According to DFT (r2SCAN), Hf5Pd [P2/m, #10] has a volume of 20.6 Å³/atom.